DFT results

r2SCAN+rVV10 predicts that a zinc atom occupying a silicon lattice site (ZnSi) in orthorhombic Nb5Si2P in No. 69 (substitution level 1/8) has a substitution energy E_sub of 1.12 eV.
vdW-DF-C09 gives a niobium atom occupying a molybdenum lattice site (NbMo) in rhombohedral InMoF6 in No. 148 (substitution level 1/4) (remark: doubtful: it includes the strain energy of another functional's geometry) a substitution energy E_sub of -1.65 eV.
LDA predicts that a germanium atom occupying an antimony lattice site (Ge_Sb) (6-fold site) in orthorhombic V3CaSb4 in No. 69 (substitution level 1/16) (remark: doubtful: it includes the strain energy of another functional's geometry) has a substitution energy E_sub of -0.55 eV.
LDA gives S substituting for O (next to 2 Cu) in Ba2CuO3 in Immm (1 in 15) (remark: doubtful: it includes the strain energy of another functional's geometry) a substitution energy E_sub of 2.74 eV.
rVV10 predicts that a bismuth atom occupying a selenium lattice site (BiSe) (site 2 of 2) in orthorhombic SeO2 in No. 26 (substitution level 1/8) has a substitution energy E_sub of -0.20 eV.
LDA gives a sulfur atom occupying an arsenic lattice site (SAs) (site 3 of 4) in trigonal Al3In3N2As4 in No. 156 (substitution level 1/12) (remark: doubtful: it includes the strain energy of another functional's geometry) a substitution energy E_sub of -1.05 eV.
GGA-PBEsol predicts that a hafnium atom occupying a tungsten lattice site (HfW) (site 1 of 2) in trigonal MoW2TaP4 in No. 156 (substitution level 1/8) has a substitution energy E_sub of -1.66 eV.
N12 gives a lead atom occupying a tin lattice site (PbSn) in K2NiF4-type SnBa2O4 (substitution level 1/5) (remark: doubtful: it includes the strain energy of another functional's geometry) a substitution energy E_sub of 2.86 eV.
r2SCAN+D3(BJ) gives Al substituting for Mg in MgYZn4 in P6/mmm (1 in 6) a substitution energy E_sub of 0.10 eV.
GGA-PBEsol predicts that a gold atom occupying a ruthenium lattice site (AuRu) in cubic Ru2MnAs in No. 225 (substitution level 1/16) has a substitution energy E_sub of 1.94 eV.
PET-OMAD-S (machine-learned potential) gives a titanium atom occupying a zirconium lattice site (TiZr) in orthorhombic Al3Au2RhZrHf2 in No. 38 (substitution level 1/4) a substitution energy E_sub of 0.62 eV.
r²SCAN gives Br substituting for Se in Cd4SSeTe2 in Amm2 (1 in 4) a substitution energy E_sub of 0.60 eV.
HSE gives a hafnium atom occupying a tantalum lattice site (HfTa) in trigonal MoNbTaP3 in No. 156 (substitution level 1/4) (remark: doubtful: it includes the strain energy of another functional's geometry) a substitution energy E_sub of -0.43 eV.
vdW-DF2 gives a magnesium atom occupying a titanium lattice site (MgTi) in tetragonal GaZn2Ir4Ti in No. 123 (substitution level 1/4) a substitution energy E_sub of 1.31 eV.
r²SCAN gives a strontium atom occupying a uranium lattice site (SrU) in cubic USi3 in No. 221 (substitution level 1/8) (remark: doubtful) a substitution energy E_sub of 2.70 eV.
MACE-MPA-0 (machine-learned potential) gives an oxygen atom occupying a nitrogen lattice site (ON) (site 2 of 2) in trigonal Al2Hf8C3N3 in No. 164 (substitution level 1/9) a substitution energy E_sub of -1.07 eV.
MS-PBEl gives a scandium atom occupying a hafnium lattice site (ScHf) in tetragonal AlGa2Hf2 in No. 127 (substitution level 1/16) (remark: doubtful: it includes the strain energy of another functional's geometry) a substitution energy E_sub of -0.43 eV.
r²SCAN predicts that a tin atom occupying a thallium lattice site (SnTl) in rhombohedral TlAgLi2Cl6 in No. 146 (substitution level 1/4) has a substitution energy E_sub of -0.59 eV.
GGA-PBEsol predicts that As substituting for Se (8-fold site) in CmSe2 in P4/nmm (1 in 16) has a substitution energy E_sub of 0.15 eV.
PET-MAD-S 1.6 (machine-learned potential) predicts that a nitrogen atom occupying a carbon lattice site (NC) (next to 2 Hf, 1 Mo and 3 Zr) in triclinic MoZr2HfC4 in No. 2 (substitution level 1/16) has a substitution energy E_sub of -2.00 eV.
rVV10 gives a silicon atom occupying a sulfur lattice site (SiS) in rhombohedral GaS in No. 166 (substitution level 1/14) a substitution energy E_sub of 3.07 eV.
mBEEF predicts that Hg substituting for Cu (site 1 of 2) in Cu3AsS4 in I-42m (1 in 15) (remark: doubtful: it includes the strain energy of another functional's geometry) has a substitution energy E_sub of 1.12 eV.
HSE predicts that a hydrogen atom occupying a nitrogen lattice site (HN) in ZnTi2N MAX phase (substitution level 1/8) has a substitution energy E_sub of 4.25 eV.
HSE predicts that an arsenic atom occupying a phosphorus lattice site (AsP) in tetragonal Cu3PSe4 in No. 121 (substitution level 1/4) has a substitution energy E_sub of 0.22 eV.
HSE gives Al substituting for Ni in NiBiTe in Pmn21 (1 in 8) a substitution energy E_sub of 0.31 eV.
HSE predicts that an oxygen atom occupying a nitrogen lattice site (ON) in hexagonal Ca3N in No. 193 (substitution level 1/6) (remark: doubtful: it includes the strain energy of another functional's geometry) has a substitution energy E_sub of -3.42 eV.
GGA-PBEsol gives an antimony atom occupying a tin lattice site (SbSn) in tetragonal SnZnTi2 in No. 123 (substitution level 1/8) a substitution energy E_sub of -0.03 eV.
r2SCAN+SOC predicts that Ir substituting for Pb in PbO2 in Pnma (1 in 8) (remark: doubtful: it includes the strain energy of another functional's geometry) has a substitution energy E_sub of 0.02 eV.
HSE predicts that a titanium atom occupying a vanadium lattice site (Ti_V) in hexagonal MoV2B6 in No. 191 (substitution level 1/6) (remark: doubtful: it includes the strain energy of another functional's geometry) has a substitution energy E_sub of -1.12 eV.
GGA-PBEsol predicts that Ta substituting for Ca (10-fold site) in Ca3SiO in Imma (1 in 18) (remark: doubtful) has a substitution energy E_sub of 3.57 eV.
r2SCAN+rVV10 predicts that Co substituting for Au in L12 AuCu3 in Pm-3m (1 in 8) (remark: doubtful: it includes the strain energy of another functional's geometry) has a substitution energy E_sub of 0.71 eV.
r²SCAN predicts that Sr substituting for Y in Y2Mo2O7 in Fd-3m (1 in 8) has a substitution energy E_sub of 1.51 eV.